Computed values

formula; case; theory; remark; result
hydroxylated α-cristobalite SiO2(101) (single silanols, 4.9 OH/nm²); "surface O atom (bonded to Si, and to Hf of the adsorbate; 0.3 Å below the adsorbate-free surface's top heavy atom) beside the adsorbed product of the step O-H* + HfCl4 → O-HfCl3* + HCl, at a coverage of 0.61/nm²"; PBEsol ΔSCF on r²SCAN+rVV10 geometries; "its lab check passed, but had no case like this; the product may have lower forms"; "oxygen 1s ionisation energy referred to the adsorbate-free surface's vacuum level after calibration against a single measured line 537.32 eV; ΔE_B(O 1s) relative to the substrate line -0.63 eV"
OH-terminated m-HfO2(-111) (terminal OH: 2.3 nm⁻², bridging OH: 2.3 nm⁻²); "surface O atom (bonded to 2 Hf, and to Hf of the adsorbate; 0.6 Å below the adsorbate-free surface's top heavy atom) beside the adsorbed product of the step O-H* + HfBr4 → O-HfBr3* + HBr, at a coverage of 0.76/nm²"; r²SCAN ΔSCF on r²SCAN+rVV10 geometries; "its lab check passed, but had no case like this; the product may have lower forms"; "oxygen 1s ionisation energy referred to the adsorbate-free surface's vacuum level after calibration against a single measured line 535.07 eV; ΔE_B(O 1s) relative to the substrate line -0.14 eV; initial-state contribution to the O 1s core-level shift relative to the substrate peak -0.13 eV; final-state (screening) contribution to the O 1s binding energy shift from the substrate line -0.01 eV"